formula; space group; case; functional; result
TiW7; P4/mmm; Hf substituting for Ti, 1 in 4; HSE06; density of states within about 0.4 eV of the Fermi energy 0.342 states/eV per atom
La8Ge3Se5; R-3m; point defect S_Se (site 1 of 3), substitution level 1/10; HISS; density of states within about 0.4 eV of the Fermi energy 0.224 states/eV per atom
Pd2NiAu; P4/mmm; point defect Ag_Au, 25% Ag substitution; LDA; "density of states within about 0.4 eV of the Fermi energy 1.207 states/eV per atom; spin polarization around the Fermi energy -48.23 %; total magnetic moment per cell 5.273 μ_B; maximum site-projected spin moment 0.873 μ_B"
B2 PdAl; Pm-3m; point defect Ga_Pd, 6.25% Ga substitution; LDA; density of states within about 0.4 eV of the Fermi energy 0.306 states/eV per atom